Computed values

optB88-vdW run on Fe7Ru in P-6m2, No. 187, at 4 GPa (remark: doubtful) finished: density of states within about 0.2 eV of the Fermi level = 1.173 states/eV per atom
PBEsol run on CoAu2In3 in P3m1, No. 156 finished: density of states within about 0.2 eV of the Fermi level = 0.713 states/eV per atom, spin polarisation near the Fermi level = -40.95 %, largest spin moment on one atom = 1.448 μB
PBEsol run on AgPbAs in P42/mmc, No. 131 finished: density of states within about 0.2 eV of the Fermi level = 0.263 states/eV per atom
PBEsol run on rocksalt AlAs finished: density of states within about 0.2 eV of the Fermi level = 0.395 states/eV per atom, mean Fermi velocity = 7.580 10⁵ m/s
PBEsol run on K2ZrWO6 in P4/mmm, No. 123 finished: density of states within about 0.2 eV of the Fermi level = 0.097 states/eV per atom
PBEsol run on LaCu3Pt2 in P6/mmm, No. 191, +0.8% [1-100] uniaxial strain finished: density of states within about 0.2 eV of the Fermi level = 0.276 states/eV per atom, energy relative to the unstrained cell = 0.372 meV/atom, uniaxial stress, positive in tension = 1.146 GPa
PBEsol run on InAuO in Cmme, No. 67, at 3 GPa finished: density of states within about 0.2 eV of the Fermi level = 0.110 states/eV per atom
LAK run on Zr5Al2C3 in R-3m, No. 166 finished: density of states within about 0.2 eV of the Fermi level = 0.276 states/eV per atom
PBEsol run on antiperovskite Fe3PdN finished: density of states within about 0.2 eV of the Fermi level = 0.820 states/eV per atom, spin polarisation near the Fermi level = -62.58 %, largest spin moment on one atom = 2.343 μB
PBE+D4 run on Cs in P63/mmc finished: density of states within about 0.2 eV of the Fermi level = 1.249 states/eV per atom, mean Fermi velocity = 5.365 10⁵ m/s
PBE run on ordered HfGa0.5Al0.5 in Cmmm, No. 65, biaxially strained by -1% in the (010) plane finished: density of states within about 0.2 eV of the Fermi level = 0.701 states/eV per atom, energy relative to the unstrained cell = 1.972 meV/atom, mean in-plane stress, positive in tension = -1.739 GPa
PW91 run on MnZnO2 in I41/amd, No. 141 finished: density of states within about 0.2 eV of the Fermi level = 0.077 states/eV per atom, spin polarisation near the Fermi level = 70.23 %, largest spin moment on one atom = 4.294 μB
LDA run on ZrTiN2 in R-3m finished: density of states within about 0.2 eV of the Fermi level = 0.377 states/eV per atom, energy relative to the P3m1 structure = -1.37 meV/atom
PBE run on TaTiS4 in P-6m2, No. 187 finished: density of states within about 0.2 eV of the Fermi level = 0.466 states/eV per atom
PBE run on GeSi3C in C2/m, No. 12 (remark: doubtful) finished: density of states within about 0.2 eV of the Fermi level = 0.079 states/eV per atom
PBEsol run on Ti2TaAl3 in Pmmm, No. 47, biaxially strained by +1% in the (100) plane finished: density of states within about 0.2 eV of the Fermi level = 0.660 states/eV per atom, energy relative to the unstrained cell = 2.576 meV/atom, mean in-plane stress, positive in tension = 2.755 GPa
PBEsol run on Pd3In2 in R-3m, No. 166, in the Li3In2 lattice finished: density of states within about 0.2 eV of the Fermi level = 0.442 states/eV per atom
r2SCAN run on Ru2Al3 in I4/mmm, No. 139 (remark: doubtful) finished: density of states within about 0.2 eV of the Fermi level = 0.249 states/eV per atom
WC run on HfNbSe4, freestanding sheet, uniaxial strain of +1% in the sheet plane, transverse to the shortest primitive vector finished: density of states within about 0.2 eV of the Fermi level = 0.438 states/eV per atom, energy relative to the unstrained cell = 0.924 meV/atom, uniaxial stress, positive in tension = 0.747 N/m
optB86b-vdW run on PdNiGeSi in Pm, No. 6 finished: density of states within about 0.2 eV of the Fermi level = 0.293 states/eV per atom
PBE run on Heusler MnRu2Si in Fm-3m, +1.5% biaxial strain in the (001) plane finished: density of states within about 0.2 eV of the Fermi level = 0.580 states/eV per atom, mean Fermi velocity = 2.946 10⁵ m/s, spin polarisation near the Fermi level = 95.42 %, largest spin moment on one atom = 2.853 μB
PBE run on In4GaBi5 in R3m, +0.75% biaxial strain in the (0001) plane (remark: doubtful) finished: density of states within about 0.2 eV of the Fermi level = 0.137 states/eV per atom
PBEsol run on Pb2FeNbO6 in P4/mmm, No. 123 finished: density of states within about 0.2 eV of the Fermi level = 0.321 states/eV per atom, spin polarisation near the Fermi level = -48.96 %, largest spin moment on one atom = 2.927 μB; vs expt.: PbFe0.5Nb0.5O3 (alloy, rhombohedral perovskite, R3): ordered moment 0.8 μB (polycrystal, for Fe, 77 K, neutron diffraction)
r2SCAN run on NbMoS3Se in P3m1, No. 156, at 1.5 GPa finished: density of states within about 0.2 eV of the Fermi level = 0.436 states/eV per atom